Calculated properties

bare copper(100), MoCl5 adsorbed on a full inhibitor layer of (dimethylamino)trimethylsilane (bound by SiMe3(NMe2) → SiC5H14N* + ½ H2; 2.0 per nm²), 1.01 nm² surface unit cell by transition-state theory on rev-vdW-DF2//r2SCAN+rVV10 (remark: not checked against measurements; the adsorbed precursor is ionized, so this holds only at about one per cell; with estimated vibrations) -> Arrhenius activation energy of molecular desorption at 400 °C 1.30 eV, log10 of the first-order rate constant for molecular desorption in s⁻¹ at 250 °C 4.3, log10 of the first-order rate constant for molecular desorption in s⁻¹ at 400 °C 7.1, log10 of the first-order rate constant for molecular desorption in s⁻¹ at 550 °C 8.8
model SiOCH: methylated a-SiO$_2$, 2.8 Si-CH$_3$ nm⁻², 1.4 OH nm⁻², HCl adsorbed on a full inhibitor layer of acetic acid (bound by AcOH + OH* → C2H3O2* + H2O; 0.7 per nm²), 1.45 nm² surface unit cell by transition-state theory on ωB97M-V//r2SCAN+rVV10 (remark: r2SCAN+rVV10 missed its lab check on layers' densities and losses; one patch of a glass that a learned potential made; the slab may have a lower form) -> Arrhenius activation energy of molecular desorption at 250 °C 0.28 eV, log10 of the first-order rate constant for molecular desorption in s⁻¹ at 150 °C 11.3, log10 of the first-order rate constant for molecular desorption in s⁻¹ at 250 °C 12.0, log10 of the first-order rate constant for molecular desorption in s⁻¹ at 350 °C 12.4, log10 of the first-order rate constant for molecular desorption in s⁻¹ at 450 °C 12.7
wurtzite CoO(0001) with 5.7 bridging OH per nm² (a model of cobalt's native oxide), reaction O-H* + Ru(EtCp)2 → O-Ru(EtCp)* + EtCpH (Ru(EtCp)2 = bis(ethylcyclopentadienyl)ruthenium) at a full inhibitor layer of 3-hexyne (bound by hexyne + H* → C6H11*; 2.8 per nm²), 1.40 nm² cell, gas at 10 Pa by transition-state theory on rev-vdW-DF2//r2SCAN+rVV10 (remark: not checked against measurements; from a constrained structure, not a true saddle; this method nearly closes the oxide's gap; with estimated vibrations) -> common logarithm of the forward reaction rate coefficient (per second, from the adsorbed state) at 250 °C -51.7
bare tantalum(110), reaction HfCl4 → HfCl3* + Cl* at a full inhibitor layer of aniline (bound by aniline → C6H6N* + ½ H2; 2.4 per nm²), 1.23 nm² surface unit cell by r2SCAN+rVV10 (remark: an unconfirmed saddle) -> reacting Hf–Cl bond distance at the saddle point 2.80 angstrom, reacting Cl–Ta bond distance at the saddle point 4.11 angstrom
amorphous HfO$_2$ with 6.7 OH per 100 Å² of surface, reaction [C8H17O3P]H* + Hf(NMe2)4 → [C8H17O3P]Hf(NMe2)3* + HNMe2 (Hf(NMe2)4 = tetrakis(dimethylamido)hafnium) at a full inhibitor layer of octylphosphonic acid (bound by OctPO3H2 + OH* → PC8H17O3* + H* + H2O; 5.0 per nm²), at a gas pressure of 10 Pa, in a 1.19 nm² simulation cell by transition-state theory on optB88-vdW//r2SCAN+rVV10 (remark: not checked against measurements; from a constrained structure, not a true saddle; one patch of a glass that a learned potential made; the reference layer relaxed to a lower form; with estimated vibrations) -> Arrhenius activation energy E$_a$ with the adsorbed state as initial state, T = 250 °C 7.48 eV, common logarithm of the forward reaction rate coefficient (per second, from the adsorbed state) at 250 °C -64.5, lg of the reactive collision probability at the surface at 250 °C -76.7
bare TiN(100) slab, reaction [C4H7O2]* + MoCl5 → Cl* + [C4H7O2]MoCl4* at a full inhibitor layer of butanoic acid (bound by nPrCOOH → C4H7O2* + ½ H2; 5.6 per nm²), 1.78 nm² surface unit cell by rev-vdW-DF2//r2SCAN+rVV10 (remark: not checked against measurements; from a constrained structure, not a true saddle) -> TS energy relative to separated reactants 2.51 eV
amorphous Si3N4 with 4.3 NH2 and 4.3 NH per nm², carrying the product of N-H* + Ru(dmpd)2 → N-Ru(dmpd)* + Hdmpd, reaction Ru(dmpd)* + H2 → RuH(dmpd)* + H* (with that H on an atom that held the fragment), at a gas pressure of 10 Pa, in a 1.16 nm² simulation cell by transition-state theory on r2SCAN+rVV10 (remark: not checked against measurements; its edge-sharing tetrahedra may be unusually reactive; one patch of a glass that a learned potential made; the precursor's own reaction is doubtful; the product can fall back, so it assumes a further step that takes 1 s; the slab has a lower form) -> log10 of the site-normalized net reaction rate in s⁻¹ at 150 °C, with competing channels neglected -8.7, log10 of the site-normalized net reaction rate in s⁻¹ at 250 °C, with competing channels neglected -9.1, log10 of the site-normalized net reaction rate in s⁻¹ at 350 °C, with competing channels neglected -9.4, log10 of the site-normalized net reaction rate in s⁻¹ at 450 °C, with competing channels neglected -9.6
Ge(100)-(2×1):H with one H per dimer atom, reaction AsH3 → AsH2* + H*, at a gas pressure of 10 Pa, in a 1.28 nm² simulation cell by transition-state theory on r2SCAN+rVV10 (remark: this method missed its lab check on sticking probabilities; the product can fall back, so it assumes a further step that takes 1 s; with estimated vibrations) -> log10 of the site-normalized net reaction rate in s⁻¹ at 150 °C, with competing channels neglected -19.6, log10 of the site-normalized net reaction rate in s⁻¹ at 250 °C, with competing channels neglected -15.9, log10 of the site-normalized net reaction rate in s⁻¹ at 350 °C, with competing channels neglected -15.2, log10 of the site-normalized net reaction rate in s⁻¹ at 450 °C, with competing channels neglected -14.8
Si(100)-(2×1), with one H on each dimer atom, carrying the product of Mo(cht)(CO)3 → Mo(cht)(CO)2* + CO, reaction Mo(cht)(CO)2* + H2 → MoH(CO)2(cht·H)* (and then MoC9H10O2 leaves to the gas), 1.18 nm² surface unit cell by optB88-vdW//r2SCAN+rVV10 (remark: not checked against measurements) -> activation barrier relative to the adsorbed state 1.09 eV, TS energy relative to separated reactants 1.01 eV, energy of the adsorbed products relative to the separated reactants 0.48 eV, reaction energy between isolated reactants and isolated products 1.16 eV, ΔE$_{des}$ (gaseous product) 0.68 eV
bare ruthenium(0001), reaction RuO4 → RuO3* + O* at a full inhibitor layer of butanoic acid (bound by nPrCOOH → C4H7O2* + ½ H2; 6.3 per nm²), at a gas pressure of 10 Pa, in a 1.57 nm² simulation cell by transition-state theory on optB88-vdW//r2SCAN+rVV10 (remark: not checked against measurements; from a constrained structure, not a true saddle; the adsorbed precursor is ionized, so this holds only at about one per cell; the inhibitors move aside, over an unknown barrier; the rate leaves out the wait in a deeper state, so may be far too fast; the top may be a constrained point on the way into the layer; with estimated vibrations) -> log10 of the site-normalized net reaction rate in s⁻¹ at 150 °C, with competing channels neglected -21.4, log10 of the site-normalized net reaction rate in s⁻¹ at 250 °C, with competing channels neglected -17.2, log10 of the site-normalized net reaction rate in s⁻¹ at 350 °C, with competing channels neglected -14.3
hydroxylated hexagonal La2O3(0001), with 10.0 OH per nm², reaction MoF6 → MoF5* + F*, 1.20 nm² cell by HSE06-D3(BJ)//r2SCAN+rVV10 (remark: not checked against measurements; other bonds change too; the slab has a lower form; the surface has many forms, and lower ones may exist) -> energy of the adsorbed products relative to the separated reactants -3.43 eV
bare Mo(110), Mo(CO)6 adsorbed on a full inhibitor layer of diethyl sulfide (bound by Et2S → C2H5S* + C2H5*; 2.6 per nm²), 1.54 nm² cell by optB88-vdW//r2SCAN+rVV10 (remark: not checked against measurements) -> molecular E$_{ads}$, negative for exothermic adsorption -0.66 eV
bare cobalt(0001), reaction Mo(PhEt)2 → Mo(PhEt)* + PhEt* (Mo(PhEt)2 = bis(ethylbenzene)molybdenum), 1.47 nm² surface unit cell by r2SCAN+rVV10 (remark: this method missed its lab check on barriers; a structure isn't fully relaxed; from a constrained structure, not a true saddle) -> TS energy relative to separated reactants -1.81 eV
bare tungsten(110), reaction ZrCp(NMe2)3 → Zr(C5H5)(NMe2)2* + NMe2* (ZrCp(NMe2)3 = (cyclopentadienyl)tris(dimethylamido)zirconium) at a full inhibitor layer of butanethiol (bound by BuSH → C4H9S* + ½ H2; 6.1 per nm²), at a gas pressure of 10 Pa, in a 1.48 nm² simulation cell by transition-state theory on optB88-vdW//r2SCAN+rVV10 (remark: not checked against measurements; a surface atom is drawn up, over an unknown barrier; from a constrained structure, not a true saddle; with estimated vibrations) -> common logarithm of the forward reaction rate coefficient (per second, from the adsorbed state) at 250 °C -86.0
AlN(0001), with NH2 on three in four of the top Al atoms and NH3 on the rest, carrying the product of N-H* + Mo(NMe2)4 → N-Mo(NMe2)3* + HNMe2, reaction Mo(NMe2)3* + H2 → MoH(NMe2)2* + HNMe2, at a gas pressure of 10 Pa, in a 1.00 nm² simulation cell by transition-state theory on HSE06-D3(BJ)//r2SCAN+rVV10 (remark: not checked against measurements; the polar slab has an unscreened field; the precursor's own reaction is doubtful; the reference surface relaxed to a lower form) -> Arrhenius activation energy E$_a$ with the adsorbed state as initial state, T = 250 °C 1.21 eV, common logarithm of the forward reaction rate coefficient (per second, from the adsorbed state) at 250 °C -1.8, log10 of the rate constant of the reverse reaction in s⁻¹ at 250 °C 7.8, lg of the reactive collision probability at the surface at 250 °C -14.1
amorphous MoO$_3$ slab with a surface OH density of 4.1 per nm², modeling the native oxide on molybdenum, reaction [C2H5O]* + HfCl4 → Cl* + [C2H5O]HfCl3 at a full inhibitor layer of ethanol (bound by EtOH + OH* → C2H5O* + H2O; 3.4 per nm²), 1.46 nm² surface unit cell by r2SCAN+rVV10 (remark: not checked against measurements; from a constrained structure, not a true saddle; one patch of a glass that a learned potential made) -> TS energy relative to separated reactants -0.64 eV, activation barrier relative to the adsorbed state 1.10 eV
amorphous TiO2 with 4.1 OH per nm², carrying the product of O-H* + Ru(EtCp)(NC4H4) → O-Ru(EtCp)* + pyrrole, reaction Ru(EtCp)* + H2 → RuH* + EtCpH, 1.46 nm² cell, gas at 10 Pa by transition-state theory on rev-vdW-DF2//r2SCAN+rVV10 (remark: not checked against measurements; from a constrained structure, not a true saddle; one patch of a glass that a learned potential made; with estimated vibrations) -> log10 of the site-normalized net reaction rate in s⁻¹ at 150 °C, with competing channels neglected -13.5, log10 of the site-normalized net reaction rate in s⁻¹ at 250 °C, with competing channels neglected -10.0, log10 of the site-normalized net reaction rate in s⁻¹ at 350 °C, with competing channels neglected -7.7, log10 of the site-normalized net reaction rate in s⁻¹ at 450 °C, with competing channels neglected -6.1
Cu$_2$O(100) with 5.6 bridging OH/nm² (model of native copper oxide), reaction C2H5O* + H2O → EtOH + OH* at a full inhibitor layer of ethanol (bound by EtOH + OH* → C2H5O* + H2O; 5.6 per nm²), at a gas pressure of 10 Pa, in a 1.43 nm² simulation cell by transition-state theory on r2SCAN+rVV10 (remark: this method missed its lab check on layers' densities and losses) -> log10 of the site-normalized net reaction rate in s⁻¹ at 150 °C, with competing channels neglected -5.8, log10 of the site-normalized net reaction rate in s⁻¹ at 250 °C, with competing channels neglected -4.5, log10 of the site-normalized net reaction rate in s⁻¹ at 350 °C, with competing channels neglected -3.6, log10 of the site-normalized net reaction rate in s⁻¹ at 450 °C, with competing channels neglected -2.9
bare C54-TiSi$_2$(001) slab, reaction C2H5O* → C2H5* + O* at a full inhibitor layer of ethanol (bound by EtOH → C2H5O* + H*; 5.1 per nm²), 1.57 nm² surface unit cell by transition-state theory on rev-vdW-DF2//r2SCAN+rVV10 (remark: r2SCAN+rVV10 missed its lab check on layers' densities and losses; a lower path may exist; other bonds change too; the slab has a lower form; with estimated vibrations) -> lg(k$_{forward}$/s⁻¹) at 250 °C -1.7
a-WO$_3$ surface (4.1 OH nm⁻²) representing the native oxide of tungsten, reaction C4H10O3P* + H2O → BuPO3H2 + OH* at a full inhibitor layer of butylphosphonic acid (bound by BuPO3H2 + OH* → PC4H10O3* + H2O; 1.4 per nm²), 1.46 nm² surface unit cell by optB88-vdW//r2SCAN+rVV10 (remark: r2SCAN+rVV10 missed its lab check on layers' densities and losses; one patch of a glass that a learned potential made) -> energy of the adsorbed products relative to the separated reactants -0.04 eV, reaction energy between isolated reactants and isolated products 1.39 eV, ΔE$_{des}$ (gaseous product) 1.42 eV
θ-TaN(0001) slab with a complete layer of NH sitting where the next N atoms would be, reaction N-H* + SiMe3(NMe2) → N-SiMe3* + HNMe2 (SiMe3(NMe2) = (dimethylamino)trimethylsilane), at a gas pressure of 10 Pa, in a 0.89 nm² simulation cell by transition-state theory on optB88-vdW//r2SCAN+rVV10 (remark: r2SCAN+rVV10 missed its lab check on sticking probabilities; a structure isn't fully relaxed; its electronic state is in doubt) -> Arrhenius activation energy E$_a$ with the adsorbed state as initial state, T = 250 °C 2.96 eV, common logarithm of the forward reaction rate coefficient (per second, from the adsorbed state) at 250 °C -18.9, log10 of the rate constant of the reverse reaction in s⁻¹ at 250 °C -17.9, lg of the reactive collision probability at the surface at 250 °C -29.9
bare rhodium(111), reaction [C4H9S]* + HfCl4 → Cl* + [C4H9S]HfCl3 at a full inhibitor layer of butanethiol (bound by BuSH → C4H9S* + ½ H2; 7.0 per nm²), less one molecule per cell,, at a gas pressure of 10 Pa, in a 0.99 nm² simulation cell by transition-state theory on optB88-vdW//r2SCAN+rVV10 (remark: not checked against measurements; a higher saddle may lie on the way; from a constrained structure, not a true saddle; its electronic state is in doubt; r2SCAN+rVV10's magnetism here may be an artefact; the reference layer relaxed to a lower form; the separated products may be too high; with estimated vibrations) -> log10 of the site-normalized net reaction rate in s⁻¹ at 150 °C, with competing channels neglected -31.8, log10 of the site-normalized net reaction rate in s⁻¹ at 250 °C, with competing channels neglected -25.9, log10 of the site-normalized net reaction rate in s⁻¹ at 350 °C, with competing channels neglected -21.8
amorphous Al2O3 with 7.2 OH per nm², reaction O-H* + MoO2(acac)2 → O-MoO2(acac)* + Hacac (MoO2(acac)2 = bis(acetylacetonato)dioxomolybdenum) at a full inhibitor layer of acetic acid (bound by AcOH + OH* → C2H3O2* + H2O; 5.4 per nm²), 1.11 nm² cell by r2SCAN+rVV10 (remark: one patch of a glass that a learned potential made; the inhibitors move aside, over an unknown barrier; the reference layer relaxed to a lower form; the slab has a lower form) -> shorter reacting H-O distance at the transition state 0.98 angstrom, larger reactive H-O separation at the transition state 1.65 angstrom, d(Mo–O)_TS, shortest of 3 reacting pairs 2.14 angstrom, TS Mo–O distance (reacting, longest of 3) 2.87 angstrom